Relaxed structures from a DFT study of SiH2I2 adsorbed on Si-terminated CoSi2(111) precovered with 6.3 CH2CHCH2 per nm²

They can include metastable forms and reference structures, such as a clean host or a free molecule. Learned potentials proposed many of the starting structures, and made any amorphous part.

A slab (C21Co36H35Si72), relaxed in rev-vdW-DF2 with the first 54 atoms held:
164
Lattice="11.3475 0 0 -5.6737 9.8272 0 0 0 30" pbc="T T F"
Si 0 2.184 6
Si 3.783 2.184 6
Si 7.565 2.184 6
Si -1.891 5.46 6
Si 1.891 5.46 6
Si 5.674 5.46 6
Si -3.782 8.735 6
Si 0 8.735 6
Si 3.783 8.735 6
Co 1.891 1.092 6.772
Co 5.674 1.092 6.772
Co 9.456 1.092 6.772
Co 0 4.368 6.772
Co 3.783 4.368 6.772
Co 7.565 4.368 6.772
Co -1.891 7.643 6.772
Co 1.891 7.643 6.772
Co 5.674 7.643 6.772
Si 0 0 7.544
Si 3.783 0 7.544
Si 7.565 0 7.544
Si -1.891 3.276 7.544
Si 1.891 3.276 7.544
Si 5.674 3.276 7.544
Si -3.783 6.552 7.544
Si 0 6.552 7.544
Si 3.783 6.552 7.544
Si 1.891 1.092 9.088
Si 5.674 1.092 9.088
Si 9.456 1.092 9.088
Si 0 4.368 9.088
Si 3.783 4.368 9.088
Si 7.565 4.368 9.088
Si -1.891 7.643 9.088
Si 1.891 7.643 9.088
Si 5.674 7.643 9.088
Co 0 0 9.861
Co 3.783 0 9.861
Co 7.565 0 9.861
Co -1.891 3.276 9.861
Co 1.891 3.276 9.861
Co 5.674 3.276 9.861
Co -3.783 6.552 9.861
Co 0 6.552 9.861
Co 3.783 6.552 9.861
Si 0 2.184 10.633
Si 3.783 2.184 10.633
Si 7.565 2.184 10.633
Si -1.891 5.46 10.633
Si 1.891 5.46 10.633
Si 5.674 5.46 10.633
Si -3.782 8.735 10.633
Si 0 8.735 10.633
Si 3.783 8.735 10.633
Si 1.866 3.249 12.145
Si -1.885 3.283 12.15
Si 5.661 3.256 12.132
Si 3.788 6.528 12.132
Si -5.657 9.81 12.148
Si -1.928 9.788 12.149
Si 1.896 9.813 12.12
Si -3.756 6.531 12.158
Si -0.041 6.506 12.16
Co -0.034 8.701 12.908
Co 3.74 2.148 13.003
Co 7.534 2.154 12.996
Co 1.86 5.425 12.982
Co 5.657 5.425 13.02
Co 3.763 8.706 12.993
Co -0.02 2.184 13.058
Co -1.9 5.444 13.133
Co -3.783 8.692 13.082
Si 5.653 1.054 13.485
Si 9.442 1.067 13.502
Si 3.763 4.351 13.528
Si 1.865 7.626 13.47
Si 5.658 7.62 13.533
Si 1.871 1.065 13.58
Si 7.554 4.338 13.552
Si 0.015 4.38 13.66
Si -1.848 7.653 13.695
Si 4.503 2.571 15.215
Si 0.563 9.05 15.197
Si 8.24 2.498 15.26
Si 0.715 2.59 15.316
Si 2.563 5.833 15.258
Si 6.357 5.809 15.303
Si 4.47 9.108 15.292
Si -1.24 5.836 15.437
Si -3.113 9.103 15.39
Co 2.558 8.069 15.523
Co 6.37 1.42 15.566
Co 10.19 1.467 15.551
Co 4.471 4.755 15.626
Co 6.35 8.003 15.614
Co 2.625 1.492 15.651
Co 8.243 4.679 15.662
Co 0.696 4.782 15.936
Co -1.254 8.008 16.024
Si 0.693 0.405 16.642
Si 8.238 0.376 16.609
Si 4.513 0.477 16.607
Si -1.278 3.56 16.593
Si 2.675 3.634 16.617
Si 6.329 3.614 16.625
Si 4.438 6.936 16.602
Si 0.793 7.001 16.597
Si -3.207 6.851 16.692
C 0.642 4.392 18.05
C -0.871 8.266 18.1
C -0.49 3.422 18.315
C 0.512 7.69 18.34
H 9.766 0.286 18.426
H -0.119 2.394 18.379
C 2.042 3.911 18.392
H 2.912 6.669 18.414
C -1.029 9.742 18.415
C 8.748 0.705 18.479
H 8.891 1.798 18.491
C 6.322 3.293 18.519
H 0.402 5.354 18.501
H 6.733 6.159 18.487
C 3.928 7.103 18.462
H 1.252 8.489 18.458
H -3.765 9.435 18.546
C -4.812 9.772 18.541
H 4.279 2.429 18.605
H 6.994 2.423 18.587
C -3.605 6.602 18.56
H -1.622 7.654 18.592
H 3.785 8.177 18.628
H 5.925 8.853 18.584
H -2.572 4.715 18.908
H 2.644 4.683 18.89
H 3.724 0.138 18.97
H 5.495 0.347 18.963
H 2.046 3.007 19.018
H 6.82 4.107 19.066
H -3.741 7.56 19.077
C 5.04 2.942 19.201
H -1.046 3.638 19.238
H 0.565 7.043 19.233
C -2.724 5.704 19.343
H 4.819 5.414 19.549
C 4.654 6.492 19.606
C 8.126 0.28 19.767
C 0.605 0.741 19.775
H -0.433 1.012 19.99
H 2.362 9.033 19.954
C 4.784 3.182 20.491
C -2.119 6.003 20.5
H 2.584 0.805 20.569
C 1.53 1.067 20.688
H 7.852 2.193 20.667
C 5.051 7.146 20.703
C 7.766 1.107 20.757
H 4.897 8.221 20.83
H 3.836 2.895 20.949
H -1.482 5.28 21.014
H -2.238 6.982 20.973
H 5.51 3.689 21.133
H 5.561 6.625 21.516
H 1.257 1.605 21.597
H 7.366 0.722 21.696
